Computed values

Calculations on the F-In pair (F_O–In_Sn) in rutile SnO2 (space group P42/mnm) (lowest-energy configuration for each charge state) with DD-r2SCAN (remark: the supercell may bias an open shell's anisotropy; not checked against measurements) yield a change in formation energy per unit tensile biaxial strain in the (001) plane for charge state +1 with the Fermi level at the valence band maximum of -78 meV/% and a first derivative of the defect formation energy with respect to tensile strain, [100] uniaxial stress, q = +1, Fermi level pinned at the top of the valence band of -15 meV/%.

Calculations on the N-N pair (N_O–N_O) in ferroelectric orthorhombic HfO2 (lowest-energy configuration for each charge state) with r2SCAN (remark: the supercell may bias an open shell's anisotropy; not checked against measurements) yield a change in formation energy per unit tensile biaxial strain in the (001) plane for charge state +3 with the Fermi level at the valence band maximum of -255 meV/% and a first derivative of the defect formation energy with respect to tensile strain, [100] uniaxial stress, q = +3, Fermi level pinned at the top of the valence band of -130 meV/%.

With r2SCAN, we obtain for Mg on Al's site next to N on O's site in theta-Al2O3 (space group C2/m) (in its lowest form at each charge) (remark: the pair may not be bound; the supercell may bias an open shell's anisotropy; not checked against measurements) a change in formation energy per unit tensile biaxial strain in the (001) plane for charge state -1 with the Fermi level at the valence band maximum of -199 meV/% and a first derivative of the defect formation energy with respect to tensile strain, [100] uniaxial stress, q = -1, Fermi level pinned at the top of the valence band of -47 meV/%.

With HSE06, we obtain for the Mg-Zn pair (Mg_Ga–Zn_Ga) in monoclinic Ga2O3 (lowest-energy configuration for each charge state) (remark: the spin is unsure; the supercell may bias an open shell's anisotropy; not checked against measurements) a biaxial strain coefficient of the formation energy, (001) plane, tensile strain positive, charge state q = 0 of -204 meV/% and a strain coefficient of the formation energy for uniaxial stress along [100], tension positive, charge state q = 0 of -94 meV/%.

Calculations on the F-Hf pair (F_O–Hf_La) in hexagonal La2O3 (space group P-3m1) (lowest-energy configuration for each charge state) with DD-r2SCAN (remark: the supercell may bias an open shell's anisotropy; unreliable, as a carrier is only weakly bound; not checked against measurements) yield a change in formation energy per unit tensile biaxial strain in the (001) plane for charge state +1 with the Fermi level at the valence band maximum of 52 meV/%, a lowest slope of formation energy vs. tensile strain among defect orientations, uniaxial stress along [100], charge +1, Fermi level at the valence band maximum of -47 meV/% and a formation energy change per unit tensile strain under [100] uniaxial stress, highest value over orientations, q = +1, E_F at the valence band maximum of 45 meV/%.

Calculations on the La-W pair (La_Zr–W_Hf) in ZrHfO4 (space group Pc) (ordered alloy, ground-state structure in each charge state) with HSE06 (remark: the supercell may bias an open shell's anisotropy; not checked against measurements) yield a biaxial strain coefficient of the formation energy, (001) plane, tensile strain positive, charge state q = 0 of -170 meV/% and a strain coefficient of the formation energy for uniaxial stress along [100], tension positive, charge state q = 0 of -42 meV/%.

With r2SCAN, we obtain for the Mg-Na pair (Mg_Si–Na_i) in α-quartz SiO2 (lowest-energy configuration for each charge state) (remark: the supercell may bias an open shell's anisotropy; depends on the cell's size; not checked against measurements) a biaxial strain coefficient of the formation energy, (001) plane, tensile strain positive, charge state q = 0 of -170 meV/%, a minimum ∂E_form/∂ε over orientations, uniaxial tension along [100] with lateral relaxation, charge state 0 of -126 meV/% and a strain derivative of the defect formation energy for uniaxial stress along [100] (tensile strain positive), charge state 0, maximum over defect orientations of -30 meV/%.

Calculations on Ni substituting for Al in rhombohedral AlLaO3 (space group R-3c) (lowest-energy configuration for each charge state) with r2SCAN (remark: rough, as the host's stress is far from linear; the supercell may bias an open shell's anisotropy; not checked against measurements) yield a biaxial strain coefficient of the formation energy, (001) plane, tensile strain positive, charge state q = 0 of -52 meV/%, a minimum ∂E_form/∂ε over orientations, uniaxial tension along [100] with lateral relaxation, charge state 0 of -25 meV/% and a strain derivative of the defect formation energy for uniaxial stress along [100] (tensile strain positive), charge state 0, maximum over defect orientations of 2 meV/%.